{"compound": "tetragonal intermetallic VIr₈", "space_group": "I4/mmm", "method": "MACE-MPA-0 (machine-learned potential)", "elastic stiffness constant C44 [GPa]": 239.3, "Poisson's ratio (Voigt–Reuss–Hill average)": 0.274, "longitudinal sound velocity vl (polycrystalline) [km s⁻¹]": 5.740, "S-wave velocity of the polycrystalline material [km s⁻¹]": 3.201, "Debye characteristic temperature from elastic data [K]": 437.1}
{"compound": "γ′-gallium(II) selenide", "method": "r2SCAN+D3(BJ)", "elastic stiffness constant C44 [GPa]": 9.45, "Poisson's ratio (Voigt–Reuss–Hill average)": 0.241}
{"compound": "trigonal NaLiBe₂As₂ (sodium lithium beryllium arsenide)", "space_group": "P3̄m1", "method": "PET-OMAD-S+D3(BJ) (machine-learned potential)", "elastic stiffness constant C44 [GPa]": 23.37, "Poisson's ratio (Voigt–Reuss–Hill average)": 0.194, "longitudinal sound velocity vl (polycrystalline) [km s⁻¹]": 5.486, "S-wave velocity of the polycrystalline material [km s⁻¹]": 3.379, "Debye characteristic temperature from elastic data [K]": 443.7}
{"compound": "AgCuCdSiTe4", "space_group": "I-4", "method": "MACE-MPA-0 (machine-learned potential)", "elastic stiffness constant C44 [GPa]": 19.95, "Poisson's ratio (Voigt–Reuss–Hill average)": 0.339}
{"compound": "tetragonal Ge2 Si1 Sn3", "space_group": "I4̄m2", "method": "PET-OMat-S (machine-learned potential)", "elastic stiffness constant C44 [GPa]": 38.01, "Poisson's ratio (Voigt–Reuss–Hill average)": 0.241, "HV (empirical estimate) [GPa]": 4.457, "longitudinal sound velocity vl (polycrystalline) [km s⁻¹]": 4.160, "S-wave velocity of the polycrystalline material [km s⁻¹]": 2.431, "Debye characteristic temperature from elastic data [K]": 260.2}
{"compound": "Co4Cu", "space_group": "R-3m", "method": "SevenNet-0 (machine-learned potential)", "elastic stiffness constant C44 [GPa]": 13.11, "Poisson's ratio (Voigt–Reuss–Hill average)": 0.420, "longitudinal sound velocity vl (polycrystalline) [km s⁻¹]": 5.453, "S-wave velocity of the polycrystalline material [km s⁻¹]": 2.026, "Debye characteristic temperature from elastic data [K]": 307.2}
{"compound": "rhombohedral intermetallic Ta₂Mo₅", "space_group": "R3̄m", "method": "EAM (force field)", "elastic stiffness constant C44 [GPa]": 103.8, "Poisson's ratio (Voigt–Reuss–Hill average)": 0.311, "longitudinal sound velocity vl (polycrystalline) [km s⁻¹]": 5.566, "S-wave velocity of the polycrystalline material [km s⁻¹]": 2.913, "Debye characteristic temperature from elastic data [K]": 383.3}
{"compound": "trigonal TlCrVI₆ (thallium chromium vanadium iodide)", "space_group": "P312", "method": "MACE-MPA-0 (machine-learned potential)", "elastic stiffness constant C44 [GPa]": 6.78, "Poisson's ratio (Voigt–Reuss–Hill average)": 0.282, "longitudinal sound velocity vl (polycrystalline) [km s⁻¹]": 2.164, "S-wave velocity of the polycrystalline material [km s⁻¹]": 1.192, "Debye characteristic temperature from elastic data [K]": 115.7}
{"compound": "rhombohedral Al1 In1 Mg1 O6 Sn1", "space_group": "R3", "method": "DFT (PBEsol)", "elastic stiffness constant C44 [GPa]": 74.92, "maximum phonon frequency at Γ (simulation cell) [cm^-1]": 646.2, "E_mix (ref. MgIn₂SnO₆ and MgAl₂SnO₆, both R3) [meV per atom]": 11.34, "Poisson's ratio (Voigt–Reuss–Hill average)": 0.295, "longitudinal sound velocity vl (polycrystalline) [km s⁻¹]": 7.087, "S-wave velocity of the polycrystalline material [km s⁻¹]": 3.822}
{"compound": "rhombohedral LiAuH₂ (lithium gold hydride)", "space_group": "R3̄m", "method": "PET-OMAD-S (machine-learned potential)", "elastic stiffness constant C44 [GPa]": 18.60, "Poisson's ratio (Voigt–Reuss–Hill average)": 0.315, "longitudinal sound velocity vl (polycrystalline) [km s⁻¹]": 2.839, "S-wave velocity of the polycrystalline material [km s⁻¹]": 1.475, "Debye characteristic temperature from elastic data [K]": 227.8}
{"compound": "In4Al2P3Sb2As", "space_group": "R3", "method": "PET-OMAD-S (machine-learned potential)", "elastic stiffness constant C44 [GPa]": 22.06, "maximum phonon frequency at Γ (simulation cell) [cm^-1]": 355.0, "E_mix (ref. In₄Al₂P₃As₃ and In₄Al₂P₃Sb₃, both R3) [meV per atom]": 6.213, "Poisson's ratio (Voigt–Reuss–Hill average)": 0.304, "HV (empirical estimate) [GPa]": 3.797, "longitudinal sound velocity vl (polycrystalline) [km s⁻¹]": 4.316}
{"compound": "tetragonal intermetallic Sc₃RhAu₂", "space_group": "P4/mmm", "method": "PET-OMat-S (machine-learned potential)", "elastic stiffness constant C44 [GPa]": 51.34, "Poisson's ratio (Voigt–Reuss–Hill average)": 0.343, "longitudinal sound velocity vl (polycrystalline) [km s⁻¹]": 4.234, "S-wave velocity of the polycrystalline material [km s⁻¹]": 2.070, "Debye characteristic temperature from elastic data [K]": 260.7}
{"compound": "rhombohedral Zr₂ZnN (zirconium zinc nitride)", "space_group": "R3̄m", "method": "PET-OMat-S (machine-learned potential)", "elastic stiffness constant C44 [GPa]": 73.27, "Poisson's ratio (Voigt–Reuss–Hill average)": 0.247, "longitudinal sound velocity vl (polycrystalline) [km s⁻¹]": 5.639, "S-wave velocity of the polycrystalline material [km s⁻¹]": 3.268, "Debye characteristic temperature from elastic data [K]": 426.2}
{"compound": "tetragonal intermetallic Fe₂CoPd₃", "space_group": "P4/mmm", "method": "EAM (force field)", "elastic stiffness constant C44 [GPa]": 89.12, "Poisson's ratio (Voigt–Reuss–Hill average)": 0.355, "longitudinal sound velocity vl (polycrystalline) [km s⁻¹]": 5.024, "S-wave velocity of the polycrystalline material [km s⁻¹]": 2.379, "Debye characteristic temperature from elastic data [K]": 336.4}
{"compound": "tetragonal CsRu₂P₂ (cesium ruthenium phosphide)", "space_group": "I4/mmm", "method": "SevenNet-0 (machine-learned potential)", "elastic stiffness constant C44 [GPa]": 8.98, "Poisson's ratio (Voigt–Reuss–Hill average)": 0.334, "longitudinal sound velocity vl (polycrystalline) [km s⁻¹]": 3.619, "S-wave velocity of the polycrystalline material [km s⁻¹]": 1.807, "Debye characteristic temperature from elastic data [K]": 211.8}
{"compound": "tetragonal ordered Sr₀.₅Ca₂.₅Zn₂", "space_group": "P4/mmm", "method": "PET-OMat-S (machine-learned potential)", "elastic stiffness constant C44 [GPa]": 16.90, "Poisson's ratio (Voigt–Reuss–Hill average)": 0.221, "longitudinal sound velocity vl (polycrystalline) [km s⁻¹]": 3.852, "S-wave velocity of the polycrystalline material [km s⁻¹]": 2.305, "Debye characteristic temperature from elastic data [K]": 246.2}